DFT results

ZnMg2O3 in Immm, No. 71, at 8 GPa
functional: WC
calculated band gap: 3.13 eV